InGaSb₂ in P4̄m2, neutral V(Ga) center (site 1 of 2), supercell of 24 atoms / DFT-PBE / computed E_LUMO − E_HOMO 0.000 eV
IrCo3Si4 in R3, Ge substituting for Si (next to 6 Co, 1 Ir and 6 Si), 25% Ge / MS2 / computed E_LUMO − E_HOMO 0.000 eV
Th₂SbO₂I in P4mm, Te(I) center, substituted fraction x = 1/4 / DFT-PBEsol / computed E_LUMO − E_HOMO 0.000 eV
InGaAsSb in R3m, Ti(In) center, substituted fraction x = 1/7 / DFT-PBE (remark: doubtful: the moment doesn't fit the electron count, so bands are partly filled on this k-mesh) / computed E_LUMO − E_HOMO 0.000 eV
Hg5STe4 in Imm2, Bi substituting for Te (site 1 of 2), 12.5% Bi / DFT-PBE / computed E_LUMO − E_HOMO 0.000 eV
SnSi₃ in R3m, Bi(Si) center (next to 4 Si), 16.7% Bi doping / DFT-PBEsol / computed E_LUMO − E_HOMO 0.000 eV
HgP4 in P21/c, neutral P-on-Hg antisite, 40-atom cell / HSEsol / computed E_LUMO − E_HOMO 0.643 eV / net spin magnetisation per cell 1 μB / maximum spin magnetic moment on a single atom 0.229 μB
HgZnTe₂ in P3m1, Bi(Hg) center (site 1 of 3), 16.7% Bi doping / DFT-PBEsol / computed E_LUMO − E_HOMO 0.000 eV
PbGeO3 in R-3c / DFT-PBEsol / computed E_LUMO − E_HOMO 0.000 eV
Sn₄Ge₃Si₅ in Cm, neutral V(Ge) center (next to 3 Si and 1 Sn), supercell of 36 atoms / PBE0 (remark: doubtful: the step to a band edge, which was taken from another method's bands, may not hold here) / computed E_LUMO − E_HOMO 0.000 eV
HfSSe in P3m1, Bi substituting for Se, 11.1% Bi / HSEsol / computed E_LUMO − E_HOMO 0.000 eV
stannite Cu2HgSiTe4 in I-42m, Sb substituting for Hg, 1 in 4 / B3LYP / computed E_LUMO − E_HOMO 0.000 eV
zincblende cadmium oxide, neutral V(Cd) center, supercell of 32 atoms / DFT-PBE / computed E_LUMO − E_HOMO 0.000 eV
cadmium hafnate in Cm, neutral V(O) center (site 3 of 6), supercell of 30 atoms / HSEsol / computed E_LUMO − E_HOMO 1.829 eV
Mg₂CdZnS₄ in R3m, P(S) center (next to 1 Mg and 3 Zn), substituted fraction x = 1/16 / DFT-r2SCAN / computed E_LUMO − E_HOMO 0.365 eV
CdHgSSe in R3m, Cu substituting for Cd, 25% Cu / PBE+D3(BJ) / computed E_LUMO − E_HOMO 0.000 eV